Simulation summary

* bulk InSb (F-43m) in which 1.56% of the antimony sites are occupied by silicon (impurity density 2.3×10²⁰ cm⁻³), ordered array of charge-neutral dopants, undoped lattice constants from r2SCAN+rVV10: r2SCAN meta-GGA (remark: not checked against measurements) spin-orbit correction to the Fermi level's depth below the valence band maximum of the undoped host with rigid bands at the same hole density 0.124 eV
* Ru-Al compound RuAl [No. 221], random substitution of aluminum by titanium, mean over directions with stationary atoms, defect-to-lattice-site ratio 11.8:100, or 24% of the aluminum positions: PBEsol + Kubo-Greenwood ρ_0 35.2 uOhm cm, specific residual resistivity of the defects ρ_0/c 3.0 μΩ cm per % of sites
* amorphous In-Ga-Zn oxide (In:Ga:Zn = 2:1:2), O atom (bonded to 1 In, 1 Ga and 1 Zn; 3.33 Å from the defect) at an O vacancy (charge 0; the missing O was bonded to 1 In and 3 Zn; nearest metals Zn at 1.5 Å, In at 1.9 Å, Zn at 2.3 Å, Zn at 2.5 Å and Zn at 3.7 Å): HSE06 on r2SCAN geometries (remark: such values missed their lab check; a learned potential made the glass) ¹⁷O quadrupole coupling C_Q (eQV_zz/h) 5.38 MHz
* β-Si3N4(0001) with 6.0 NH and 6.0 Si-H per nm², etch step (*N)2(*NH)SiH + H2O(g) → (*N)2SiH(OH)···*NH2 (H2O adding across the Si-N back bond (to *NH)), cell area 1.50 nm²: transition-state theory on HSE06-D3(BJ)//r2SCAN+rVV10 (remark: r2SCAN+rVV10 missed its lab check on barriers) log10 of the reaction rate per free site in s⁻¹ from the gas phase at 1 Torr and 25 °C -18.5, log10 of the reaction rate per free site in s⁻¹ from the gas phase at 1 Torr and 250 °C -9.9, log10 of the reaction rate per free site in s⁻¹ from the gas phase at 1 Torr and 600 °C -5.2, base-10 logarithm of the first-order rate constant in s⁻¹ for reaction of the adsorbed reactant at 25 °C -13.8, base-10 logarithm of the first-order rate constant in s⁻¹ for reaction of the adsorbed reactant at 250 °C -2.9, base-10 logarithm of the first-order rate constant in s⁻¹ for reaction of the adsorbed reactant at 600 °C 2.8
* Ge segregated to the coincidence interface between Ru(0001) and Ta-terminated TaN(0001) in the WC structure, 1 solute per 1.01 nm², 16:13 surface unit cell match, twist angle 13.9°, TaN strain 2.2% and 2.2%: r2SCAN meta-GGA (remark: not checked against measurements; an idealized interface, with no sites tried inside the TaN; the host has moments that may be an artifact; the conductor would break within itself first) free-surface segregation energy of a solute from a substitutional site in bulk Ru to the TaN fracture surface (negative if bound) -1.49 eV
* aqueous hydrolysis of the germanium model compound Ge(GeH3)(OH)2-GeH3 at the Ge-Ge bond, +6 explicit H2O, pure H2O, direct, no adduct: PBE0-D3(BJ)/SMD//B3LYP-D4 (remark: this method missed its lab check; the change with temperature is unreliable; ωB97M-V's barriers for Ge and SiGe are far above those from measured etch rates) log10 of the reaction rate per bond in 1/s from the Eyring equation for pure water at 80 °C -6.9, log10 of the reaction rate per bond in 1/s from the Eyring equation for pure water at 160 °C -5.1
* Langmuir–Hinshelwood step RuCl2(CO)3* + Zn* → RuCl(CO)3* + ZnCl* on the (0001) surface of Ru precovered with 15.7 Zn per nm², supercell area of 1.59 nm²: rev-vdW-DF2 (remark: this method missed its lab check on clean surfaces' barriers; it may split as it lands) activation energy E_a (reference: reactants adsorbed separately) 0.03 eV
* Rh(100) with adsorbed cyclo-C(CH2CH3)CH2CH2CH2CH: rev-vdW-DF2 adsorption-induced change in zero-point energy -0.1 eV, net Bader charge of the adsorbate -0.08 e, adsorption-induced work function shift Δφ for a surface area of 1.16 nm² per adsorbate -1.01 eV, maximum harmonic vibrational wavenumber of the adsorbate 3021 cm^-1
* RuSi (ruthenium silicide) [No. 221], silicon diffusion via vacancies, diffusion of a constituent element: r2SCAN meta-GGA relaxation volume in the lowest-energy state -6.2 Å3, V_rel (saddle point) 0.5 Å3
* gas-phase reaction [AlMe2Et]2 → 2 AlMe2Et: a collision-limit estimate on CCSD(T)//PBE0-D3(BJ) (remark: not checked against measurements) upper bound on log10(k∞/s⁻¹) at 200 °C 12.1
* (101)-oriented alpha-cristobalite SiO2 with a silanol number of 4.9 OH/nm2 (all single silanols), reaction O-AlMe(OH)* + H2O → O-Al(OH)2* + CH4 (co-reactant's ligand exchange; following O-H* + AlMe3 → O-AlMe2* + CH4 and then O-AlMe2* + H2O → O-AlMe(OH)* + CH4; the grafted Al is bonded to one O and one OH of the surface), cell area 1.63 nm²: HSE06-D3(BJ)//r2SCAN+rVV10 with a ωB97M-V cluster correction (remark: r2SCAN+rVV10 missed its lab check on barriers) transition-state energy above the adsorbed reactants 1.52 eV, barrier height measured from the separated reactants 0.47 eV, activation barrier for the reverse reaction, starting from the adsorbed products 1.99 eV
* O interstitial near the amorphous HfO2/amorphous In3GaZn2O8 interface, interface 2, 4.3 Å into a-In3GaZn2O8, bonds to 1 In + 2 O (q = +2) and to 3 In + 1 Zn (q = -2): HSE06 hybrid DFT (remark: one site in one model; a metastable level; the glass itself may hold the carrier; its depth differs with its charge; this method missed its lab check; includes rebonding) vertical trap level E_T − E_V(a-In3GaZn2O8) for charge +1 → 0 2.47 eV, reorganization energy in the final charge state, q = +1 → 0 2.16 eV, total mass-weighted displacement, +1/0 13.6 amu^½ Å
* HCO adsorbed on Ir(111) precovered with 2.9 CH2CHCH2 per nm², 1.03 nm² cell: RPBE//rev-vdW-DF2 (remark: the same calculation in rev-vdW-DF2 missed its lab check on clean surfaces) formation energy relative to CH4(g), H2O(g) and H2(g) 2.17 eV, shift in adsorption energy vs. the clean surface (positive if weaker) 0.38 eV
* amorphous In-Ga-Zn-O (In:Ga:Zn = 2:1:3), 10 non-hydroxyl O atoms (those within 4 Å of the defect) at interstitial H (charge -1; as a hydroxyl; nearest metals Zn at 2.3 Å, Zn at 2.4 Å, Ga at 2.7 Å, Zn at 2.9 Å and Ga at 3.0 Å): r2SCAN meta-GGA (remark: not checked against measurements; a learned potential made the glass; it may ionize in a larger cell; metals trap two of the electrons, and in HSE06 such forms are almost never as stable as charge +1; without the cell's charged background, about 0.2 eV higher per unit of positive charge) mean initial-state chemical shift in O 1s binding energy with respect to the same sites in the defect-free host -0.15 eV
* single interstitial Bi atom in a-Ta2N, atom relaxed after insertion at the largest voids, unweighted mean over sites: PBEsol on r2SCAN geometries (remark: not checked against measurements; a learned potential made the glass; an estimate, as the glass settled further at some sites) heat of solution relative to bulk Bi 0.89 eV
* otherwise clean Si0.5Ge0.5(001)-2×1, strained to the lattice of Si (−2.0%), reaction BH2* → BH* + H* (decomposition of an adsorbed fragment; the group's H moves to a surface Si atom that is three or more bonds from its site, and its B atom bonds to a surface Si atom that is two bonds from its site) at the two atoms of one dimer (Si-BH2 and Si-H), 2.36 nm² cell: transition-state theory on rev-vdW-DF2//r2SCAN+rVV10 (remark: r2SCAN+rVV10 missed its lab check on barriers; a state with two lone dangling bonds may have a lower, spin-polarized form; one random arrangement of the alloy; the surface rearranged as it relaxed) log10 of the rate constant in s⁻¹ at 400 °C -0.7, log10 of the rate constant in s⁻¹ at 600 °C 2.6
* transition state in the aqueous oxidation of the Ge-Ge bond of GeH3-GeH3 (a cluster model of germanium) by peracetic acid, 3 further explicit waters, etchant at 1 mol/L, one-step oxidation; at this point: 2 Ge-O bonds form, Ge-Ge breaks, O-O breaks and H transfer: B3LYP-D4/C-PCM Ge(central)–Ge(leaving) bond length 2.596 Å, abs(ν_imag) 547 cm^-1, length of the forming Ge–O bond 2.401 Å, forming bond–leaving group bond angle 57 °
* amorphous In-Ga-Zn oxide (In:Ga:Zn = 4:2:3), O atom (neighbours Ga at 1.88 Å (which has 4 O), Ga at 1.91 Å (4 O), In at 2.19 Å (4 O); 2.44 Å from the defect) at an O vacancy holding one H (charge 0; as H on metal; the missing O was bonded to 3 In; nearest metals In at 2.1 Å, In at 2.2 Å, In at 2.3 Å, Ga at 3.0 Å and Zn at 3.4 Å): r2SCAN meta-GGA (remark: a learned potential made the glass; it may ionize in a larger cell; this form is never the stable one in HSE06) s-like net spin within the atom's PAW radius 0.011 electrons, n_p↑ − n_p↓ within the atomic PAW sphere 0.047 electrons
* amorphous InGa3Zn2O8 capped with amorphous Al2O3, Al atom (bonded to 4 O at 1.81 to 1.93 Å and 1 N at 1.84 Å; bonded to the added N; 3.4 Å into the amorphous Al2O3 from the interface) at an O vacancy with added N (charge 0; spin moment 1 μB; 5.2 Å into the amorphous Al2O3 from the interface) in a stack: r2SCAN ΔSCF on HSE06 geometries (remark: atoms' shifts narrowly missed their lab check; one small model of the interface; the mean of any spin-split line; includes a wider rearrangement of the stack; the frozen core made Al's shifts 12% off in test molecules) aluminum 2p binding energy minus its average over the interior of the amorphous Al2O3 lacking the defect -0.55 eV
* H interstitial in 1:3:6 (In:Ga:Zn) amorphous In-Ga-Zn oxide, structure 4, 154 atoms per cell: r2SCAN + transition-state theory (remark: a learned potential made the glass; the activation energy is too high, to judge by measurements) log D_0 (base 10, D_0 in cm²/s) from the Arrhenius relation D = D_0 exp(-E_a/kT), q = +1, 100 to 400 °C -1.9
* oxidation of the Si–Ge bond in the SiGe cluster model Si(OH)2F-GeH3 by HO2⁻ in water, microsolvated by 3 additional H2O, c(etchant) = 1 mol/L, oxidation in multiple steps: PBE0-D3(BJ)/SMD//B3LYP-D4 (remark: this method missed its lab check; the vibrations don't confirm a saddle; ωB97M-V's barriers for Ge and SiGe are far above those from measured etch rates) ΔG‡ at 25 °C (maximum rise in G from the reactants or any prior minimum) 35.5 kJ/mol, decadic logarithm of the Eyring–Polanyi rate per bond in s⁻¹ at 25 °C with etchant at 1 mol dm⁻³ 6.6
* interstitial hydrogen in amorphous indium silicon oxide (In:Si = 5:1), mean value over samples: DD-PBE0 + transition-state theory with r2SCAN prefactors (remark: a learned potential made the glass; the activation energy is too high, to judge by measurements on In-Ga-Zn oxides) log10 D (cm²/s) at 100 °C, E_F at the CBM, with trapping in charge state -1 -19.3, log10 D (cm²/s) at 200 °C, E_F at the CBM, with trapping in charge state -1 -15.5, log10 D (cm²/s) at 300 °C, E_F at the CBM, with trapping in charge state -1 -13.0, log10 D (cm²/s) at 400 °C, E_F at the CBM, with trapping in charge state -1 -11.3
* interstitial fluorine in amorphous indium zinc oxide (In:Zn = 1:3), Fermi level at the conduction band edge, relative to ½F2: r2SCAN meta-GGA (remark: a learned potential made the glass; not checked against measurements) σ of the defect formation energy E^f over all sampled sites for q = -1 0.17 eV
* RhAl deposition via RhCl(CO)2(g) + 2 Al(CH3)3(g) → RhAl(s) + Al(CH3)2Cl(g) + 2 CO(g) + 4 CH3(g): optB88-vdW//rev-vdW-DF2 (remark: this method missed its lab check, putting depositions too far uphill) reaction energy from total electronic energies 4.26 eV, reaction free energy at 200 °C with each gas at 1 bar 1.42 eV, reaction free energy at 300 °C with each gas at 1 bar 0.92 eV, reaction free energy at 400 °C with each gas at 1 bar 0.42 eV